Crystal	Space group	System	Theory	Remark	Defect formation energy [eV]
C2 Nb2 Ti1 W1	No. 6	neutral carbon vacancy (next to 2 Nb, 1 Ti and 3 W), 24-atom cell, from the pure elements	BEEF-vdW	doubtful: it includes the strain energy of another functional's geometry	2.40